First-principles data

Task: estimate the r²SCAN result for the ruthenium(10-12) surface.
Answer: specific surface energy 3.34 J m-2

Task: estimate the r²SCAN result for the MgRuSi(100) surface (space group #62).
Answer: specific surface energy 1.71 J m-2

Task: estimate the r²SCAN result for the (111) surface of YScPd2 (space group Fm-3m).
Answer: specific surface energy 1.31 J m-2

Task: estimate the r²SCAN result for the Mg3Ni2Cu3Sb3(0001) surface (space group #156) (ISPIN = 1).
Answer: specific surface energy 0.89 J m-2